Computed values

An O atom (of a hydroxyl; neighbours Ga at 1.91 Å (which has 5 O), Zn at 2.08 Å (5 O); H at 0.971 Å; 0.97 Å from the defect) at interstitial H (charge +1; as a hydroxyl; nearest metals Ga at 2.4 Å, Zn at 2.5 Å, Ga at 2.5 Å, Ga at 2.8 Å and In at 2.9 Å) in amorphous In-Ga-Zn oxide (In:Ga:Zn = 2:2:1) (1 eV broadening, energy scale calibrated to ZnO's measured peak) was studied in r²SCAN with a full core hole (remark: such values missed their lab check; a learned potential made the glass; includes a lasting rearrangement of the glass), where its E$_{peak}$ (O K-edge XAS, peak 5 of 5) equals 547.2 eV.
A Zn atom (bonded to 4 O; 3.07 Å from the defect) at interstitial H (charge -1; as H on metal; nearest metals Zn at 1.7 Å, In at 2.0 Å, Zn at 2.5 Å, Ga at 3.1 Å and Zn at 3.1 Å) in amorphous In-Ga-Zn-O (In:Ga:Zn = 1:1:2) was studied in LAK on r²SCAN geometries (remark: such values missed their lab check; a learned potential made the glass; usually not the lowest form at this charge), where its C_Q(⁶⁷Zn) equals 26.0 MHz.
Within PBE0-D3(BJ)//ωB97X-D3(BJ), the BCl⁺ + I + 2e⁻ channel in electron ionization of gaseous BClI (remark: not checked against measurements) is found to have an E$_{th}$ (thermochemical, 0 K) of 11.94 eV.
Within detailed balance with unit sticking on rev-vdW-DF2, Al(CH$_3$)Cl$_2$_ads on molybdenum (321) (remark: this method missed its lab check on binding energies; some starts fell apart, so it may be short-lived) is found to have a log10 k$_{des}$ (s⁻¹) at 200 °C of -14.9, a log10 k$_{des}$ (s⁻¹) at 300 °C of -9.2 and a log10 k$_{des}$ (s⁻¹) at 400 °C of -5.3.
Within r²SCAN+rVV10, the ligand transfer F* + SOCl2 → Cl* + SOFCl, which hands Cl to a top Zn atom (originally bonded to 4 F and 1 O) on fluorinated wurtzite ZnO(10-10), with 11.9 F per nm² (1.34 nm² cell) (remark: the surface is metastable, as it has a lower form) is found to have a r(Cl-Zn) at the TS, bond formed of 3.04 Å, a r(S-F) at the TS, bond formed of 2.13 Å, a S-Cl separation at the saddle point (bond broken in the reaction) of 2.93 Å, a F-Zn distance at the transition state, a bond that the reaction breaks, shorter of two of 2.15 Å, a r‡(F-Zn), longer of two cleaved bonds of 2.18 Å and an ω$_{imag}$ at the TS, lower bound on its absolute value of 93 cm^-1.
Within ωB97M-V/SMD//B3LYP-D4 with 12 explicit outer waters, aqueous [PbF(OH)(H2O)2] (seesaw, singlet) is found to have a total IAO charge on the outer water molecules of -0.18 e.
Within a collision-limit estimate on ωB97M(2)//PBE0-D3(BJ), the gas-phase reaction Si(NMe2)(OMe)3 → Si(OMe)3 + NMe2 (remark: not checked against measurements) is found to have an upper bound on log10(k∞/s⁻¹) at 200 °C of -27.9, an upper bound on log10(k∞/s⁻¹) at 300 °C of -19.6 and an upper bound on log10(k∞/s⁻¹) at 400 °C of -13.8.
Within r²SCAN+rVV10, the band of the N-H stretch of hydrogen-bonded NH bonded to two Si (one mode per cell) at the reacting site after the step N-H* + SiMe3(NMe2) → N-SiMe2(NMe2)* + CH4 on β-Si$_3$N$_4$(0001) with surface densities of 6.0 nm⁻² for NH$_2$ and 6.0 nm⁻² for NH (cell covering 1.5 square nanometres) (remark: such values missed their lab check in r2SCAN+rVV10; the product may have lower forms) is found to have a harmonic frequency ω of 3326 cm^-1 and a harmonic wavenumber ν̃ of the deuterated analogue (D instead of H) of 2429 cm^-1.
An In atom (bonded to 5 O; to 6 O without the defect; 2.30 Å from the defect) at an O vacancy (charge +2; the missing O was bonded to 1 In and 2 Ga; nearest metals Ga at 2.2 Å, In at 2.3 Å, Ga at 2.4 Å, Ga at 3.4 Å and Zn at 3.5 Å) in amorphous In-Ga-Zn-O (In:Ga:Zn = 2:3:1) was studied in HSE06 on r²SCAN geometries (remark: such values missed their lab check, which had only other elements; a learned potential made the glass), where its C_Q(¹¹⁵In) equals 310 MHz.
Within rev-vdW-DF2, the reaction Al(CH3CH(CH2)CH3)2Cl* → Al(CH3CH(CH2)CH3)2* + Cl* on Al-terminated Al3Ti(110) (remark: this method puts whole depositions too far uphill) is found to have an energy change of the surface reaction, each species adsorbed on its own of 0.10 eV.
Within GGA-PBEsol, silicon (Si) [Fd$\bar{3}$m] (under [111] uniaxial tensile stress) (remark: the same calculation in r2SCAN missed its lab check) is found to have a theoretical tensile strength, taken at the first true-stress peak of 20.3 GPa.
the hcp Ru(0001) / CsCl-type IrAl(110) junction (listed from the bottom up, matched at 10:5 surface cells, strained by up to 2.4%, close-packed rows parallel) was studied in RPBE (remark: the same calculation in r2SCAN missed its lab check; an idealized interface), where its work of adhesion of IrAl on Ru equals 3.47 J/m2.
A C atom (in C5HF6O2, which has no bond to the surface; bonded to 3 F and C; one of 2 alike) of reacted hexafluoroacetylacetone (enol) (split into C5HF6O2 (with no bond to the surface) and H (on O)) on hydroxylated α-Al$_2$O$_3$(0001) termination with 15.3 μ-OH/nm² (0.73 nm⁻² coverage) was studied in r²SCAN ΔSCF on r²SCAN+rVV10 geometries (remark: its lab check passed, but had no case like this; other products may be lower), where its C 1s XPS peak position on a binding-energy scale zeroed at the adsorbate-free surface's vacuum level and calibrated with one measured line equals 296.51 eV.
Within r²SCAN+rVV10, an unsupported (112) nanosheet comprising 8 cationic layers of t-HfO$_2$ (P42/nmc) (Miller indices based on a 3.6 × 3.6 × 5.2 Å unit cell, replacement of 3 O with 2 N, 1 such per 36 Å² cell on each surface) (remark: not checked against measurements; the film left that phase as it relaxed, and what it became depends on the search) is found to have a bond length averaged over cation layer 7 counting inward from the surface with the higher vacuum level E$_{vac}$ of 2.138 Å and a bond length averaged over cation layer 8 counting inward from the surface with the higher vacuum level E$_{vac}$ of 2.049 Å.
An O atom (in CH3O3S; bonded to S, and to Ru of the surface; one of 3 alike) of reacted MeSO3H (split into CH3O3S (on Ru) and H (on O)) on Ru(0001), with a quarter layer of O in hcp hollows (2×2) (coverage 0.99 per nm²) was studied in r²SCAN on r²SCAN+rVV10 geometries (remark: other products may be lower), where its ground-state Bader charge of O equals -1.29 e, its q$_{Bader}$(O) with the core hole (hole charge included) equals -0.77 e, its adsorbate's uptake of Bader electrons in response to core ionisation (overstates the charge transfer) equals 0.38 and its spread of initial-state O 1s binding-energy shifts over like sites (maximum minus minimum) equals 0.09 eV.
Within scalar-relativistic MP2, the K–Os pair (neutral atoms, isolated) (lowest electronic state found, relative to the separated-atom limit) (remark: not checked against measurements) is found to have an interaction energy at a separation of 0.5 Å of 1932.7 eV, an interaction energy at a separation of 0.6 Å of 1071.1 eV, an interaction energy at a separation of 0.7 Å of 627.0 eV, an interaction energy at a separation of 0.8 Å of 372.1 eV and an interaction energy at a separation of 0.9 Å of 224.9 eV.
Within r²SCAN+rVV10, polar orthorhombic (Pca21) HfO2 with La on 6.25% of the cation sites, Al on 6.25% of the cation sites and compensating vacancies on 3.12% of the O sites (stress-free, one quasi-random Hf28La2Al2O62 cell, lowest unconstrained path found for polarization reversal in 32 formula units) (remark: the polar phase is strongly distorted) is found to have a transition-state volume per cation of 33.59 Å^3 and a computed band gap E$_g$ (at the transition state) of 4.03 eV.
Within ωB97M-V//ωB97X-D3(BJ), gaseous RuCl(NH2)⁺ (quartet, cation of: amidochlororuthenium) (remark: the doublet is spin-contaminated, so the true gap may differ much) is found to have a ΔE$_{elec}$ (doublet − quartet) of 0.28 eV.
An aluminum vacancy (V$_\text{Al}$) in MoAl$_5$ [R$\bar{3}$c] (Al 18e site) was studied in r²SCAN, where its defect relaxation volume (192-site supercell) equals -4.4 Å^3 and its shortest vacancy–Al distance equals 2.54 Å.
Within harmonic transition-state theory on RPBE//rev-vdW-DF2, the reaction star-C4* → CCC* + C* on Al/Sc-terminated Al3Sc(111) (star-C4: three bare carbon atoms around a fourth) is found to have a log10 k$_{fwd}$ (s⁻¹) at 200 °C of -6.9, a log10 k$_{fwd}$ (s⁻¹) at 300 °C of -3.3 and a log10 k$_{fwd}$ (s⁻¹) at 400 °C of -0.8.
Within RPBE//r²SCAN+rVV10, the removal of one surface atom as PH3(g) on clean InP(110) surface after uptake of 4.1 H atoms/nm² (simulation cell with a 1.47 nm² cross-section parallel to the surface) (remark: not checked against measurements; an upper bound) is found to have a removal energy of the most easily removed site found, with surface species providing any ligands of 0.42 eV.
K6ZnBi5 [Pmmn] (r2SCAN structure, axes a < c < b) was studied in PBEsol + Boltzmann transport with a constant relaxation time (remark: the same calculation in r2SCAN missed its lab check on Hall coefficients for a constant mean free path; without dispersion, so weakly bound layers or chains may lie too far apart; its Fermi surface is small, so slight doping could change this greatly; the mean Hall coefficient's sign depends on the scattering that is assumed; so anisotropic that a polycrystal's value can lie far from the mean; numerically unsure, as it hardly conducts in one direction), where its low-field ordinary Hall constant at 295 K for a field applied along the a direction (positive if hole-like) equals -834 ×10⁻¹⁰ m³/C, its ordinary Hall coefficient for B ∥ b and ω$_{cτ}$ ≪ 1 at 295 K (R$_H$ < 0 for electrons) equals -35.3 ×10⁻¹⁰ m³/C, its ordinary weak-field Hall coefficient at 295 K with the field along the c axis (negative for electron-like carriers) equals -16.3 ×10⁻¹⁰ m³/C and its ordinary R$_H$ at 295 K (low-field limit, directional average, negative if electron-like) equals -295 ×10⁻¹⁰ m³/C.
Within optB88-vdW//r²SCAN+rVV10, the reaction OctPO3H2 → C8H18O3P* + H* (by O-H scission; OctPO3H2 = octylphosphonic acid) on pristine W(110) (cell footprint 1.48 nm²) (remark: not checked against measurements) is found to have a ΔE, separated reactants → adsorbed products of -3.84 eV.
An O atom (bonded to 1 In and 2 Ga at 1.83 to 2.20 Å) in InGaZnO$_4$ in a low-density amorphous state at 5.24 g/cm³ (non-defective cell, melt-quench realization 3) was studied in r²SCAN with semicore states (remark: such values missed their lab check; a learned potential made the glass), where its electric quadrupole coupling constant C_Q of the O-17 nucleus equals 6.44 MHz.
Within DFT-LDA, a (110) superlattice of rutile TiO2 and SnO2 (1 and 3 cation planes in turn, stress-free, space group Pm, the ideal rutile cell's axes a ≤ b, single domain at 0 K and fixed strain) (remark: the same calculation in r2SCAN+rVV10 missed its lab check; undoped rutile TiO2 comes out much too soft) is found to have a finite-field dielectric constant along the stacking direction between ±1 MV/cm of 16.3, an out-of-plane polarisation induced by a field of 1 MV/cm of 1.36 μC cm⁻² and an energy storage density (ESD) for a cross-plane field of 1 MV/cm of 0.67 J/cm³.
Within DD-PBE0 on HSE06 geometries, P on Si's site next to interstitial F in α-quartz SiO2 [P3221] (charge +1, spin 1/2, about C1 symmetry, nucleus: O with 2 Si at 1.60 to 1.63 Å, 2.41 Å from the atom with the most spin) (remark: HSE06, which gave the structure, may spread the hole too far) is found to have a Fermi contact hyperfine coupling a$_{iso}$ of ¹⁷O of -5.17 MHz, a ¹⁷O anisotropic hfi parameter (A∥ − a)/2 of -2.27 MHz, a nuclear quadrupole coupling constant of ¹⁷O of -5.40 MHz and a local spin population from Voronoi analysis of 0.009 electrons.
Within HSE, a Si atom (bonded to 2 Si at 2.32 to 2.33 Å and 1 Ge at 2.34 Å; 0.0 Å from the defect's centre; 0.9 Å into the Si0.75Ge0.25 from the interface) at a Si dangling bond (backed by two Si and one Ge) (charge 0; spin moment 1 μB; 0.9 Å into the Si0.75Ge0.25 from the interface) in a stack of SiO$_2$-capped Si$_{0.75}$Ge$_{0.25}$(110) pseudomorphically strained to silicon (remark: one small model of the interface) is found to have a ground-state Si partial charge from intrinsic atomic orbitals of -0.10 e.
Mg on Si's site next to a vacancy of C in 4H-SiC [P63mc] (4H polytype, charge -1, spin 1/2, on the hexagonal site of C and the quasi-cubic site of Si, about Cs symmetry, nucleus: Si with 3 C at 1.88 Å, with the most spin) was studied in DD-PBE0 on HSE06 geometries (remark: the isotropic part lacks core polarization), where its ²⁹Si isotropic hf coupling (A$_{xx}$ + A$_{yy}$ + A$_{zz}$)/3 equals -326 MHz and its ²⁹Si anisotropic HFCC A$_{aniso}$ (A∥ = A$_{iso}$ + 2A_aniso) equals -48.5 MHz.
Within r²SCAN-D4//PBE0-D3(BJ), the gas-phase reaction Si(NHiPr)(OMe)3 → SiH(OMe)3 + HN=CMe2 (remark: not checked against measurements) is found to have a ΔH_298K for the reaction of 154.1 kJ mol⁻¹.
Sc-substituted wurtzite AlN (33.3% cation-site substitution) ((0001) growth plane, -2% biaxial strain, one quasi-random Al$_{32}$Sc$_{16}$N$_{48}$ simulation cell, free of domain walls) was studied in DFT-LDA (remark: not checked against measurements), where its d33,f (clamped film, out-of-plane) equals 8.30 pm/V.
Within transition-state theory with Eckart tunneling on ωB97M-V//ωB97X-D3(BJ), the homogeneous gas-phase silylation step SiH$_3$N(CH$_3$)$_2$ + Si$_2$H$_6$ → CH$_3$N(CH$_3$)SiH$_2$SiH$_3$ + SiH$_4$ (remark: not checked against measurements) is found to have a log10 k at 100 °C (high-pressure limit, k in cm³ molecule⁻¹ s⁻¹) of -47.1, a log10 k at 200 °C (high-pressure limit, k in cm³ molecule⁻¹ s⁻¹) of -40.4, a log10 k at 300 °C (high-pressure limit, k in cm³ molecule⁻¹ s⁻¹) of -36.0 and a log10 k at 400 °C (high-pressure limit, k in cm³ molecule⁻¹ s⁻¹) of -32.8.
the reaction TiCl* + H* → Ti* + HCl* on Si-terminated C54-TiSi2(111) was studied in rev-vdW-DF2 (remark: this method puts whole depositions too far uphill), where its energy change of the surface reaction, each species adsorbed on its own equals 2.18 eV.